formula & case & functional & remark & q$_{Bader}$(ads) [e] & ΔΦ$_{ads}$ [eV] & largest harmonic frequency of the adsorbed species [cm^-1] \\
\hline
MoOCl4 adsorbed on Mo(321) precovered with 16.2 B per nm² & 1.11 nm² cell & rev-vdW-DF2 & it may split as it lands; the search may have missed a lower arrangement of the layer & -1.57 & 0.77 & 750 \\
Rh(EtCp)(cod) adsorbed on Rh(111) precovered with 7.6 O per nm² & 1.57 nm² cell, cod: 1,5-cyclooctadiene & rev-vdW-DF2 & includes a transfer of charge that depends on the cell, and is probably overstated; the layer has a lower arrangement that the search missed; the search may have missed a lower arrangement of the layer & 0.60 & -1.75 & 3151 \\